DFT results

compound, symmetry, case, observed, method, theoretical band gap [eV]
Cd2Sc3InO8, "R-3m, rhombohedral", -2.4% (0001) biaxial strain, -, HSE06 hybrid DFT, 4.07
SrZnAsI, "R-3m, rhombohedral", -, -, r2SCAN+rVV10, 0.77
bcc Nb, -, -1% (001) biaxial strain, "unstrained Nb (Im-3m): band gap 0 eV (a metal, no gap)", PBEsol+DMFT, 0.00
trigonal BaSi2, "P-3m1, trigonal", uniaxial [11-20] strain of -0.8%, "unstrained BaSi2 (phase not stated): band gap 1.3 eV (indirect, approximate)", HSE06 hybrid DFT, 0.00
NaCuHgHfSSe3, "P1, triclinic", -, -, HSE06 hybrid DFT, 1.41
Mg3ZnTe4, Pmm2, -, -, HSE06 hybrid DFT, 2.85
NiGaSn, "F-43m, cubic", -, -, WC, 0.00
Cd2HgS2Se, P1, -, -, HSE06+D3(BJ), 1.43